crystal	symmetry	case	functional	remark	result
ferroelectric sodium nitrite	-	+1.6% [010] uniaxial strain	DFT (PBEsol)	-	strain energy 0.442 meV per atom; uniaxial stress (tension positive) 0.819 GPa
LaBiAl2O6	P4/mmm	-	HSE06@PBE	-	theoretical E_gap 4.32 eV
GeSiO4	P1	P1 ordering, 25% unlike pairs	DFT (PBE)	doubtful: the cells may differ in a second way, such as a distortion that only some of them made, so their differences needn't come from the stated change	V/N 16.3 Å³ per atom
Pb3Ge	C2/m	-	r2SCAN meta-GGA	-	density of states within about 0.2 eV of the Fermi energy 0.512 states/eV per atom
LiSr3SbO6	R-3c	-	PW91	-	theoretical E_g^dir 3.185 eV
Ti6CN5	C2/m	(001) biaxial strain, ε = +3%	DFT (PBE)	-	longest N bond length in the first coordination shell 2.217 Å; out-of-plane strain normal to (001) -1.587 %
LuCuNI	P3m1	-	DFT (PBEsol)	-	V/N 19.3 Å³ per atom
Ca2TiSnO6	I4/m	-	DFT (PBEsol)	-	theoretical E_gap 3.15 eV
platinum dioxide (PtO2)	-	2D slab	r2SCAN meta-GGA	-	valence band maximum below the vacuum level 7.32 eV
L12 Ni3Ge	-	-	DFT (PBEsol)	doubtful	density of states within about 0.2 eV of the Fermi energy 0.477 states/eV per atom
RbAlPBr	Cc	-	DFT (PBEsol)	-	average electron effective mass 0.29 m_0
In8P3As5	Pm	-	r2SCAN meta-GGA	-	hole eff. mass (directional harmonic avg.) 0.076 m_0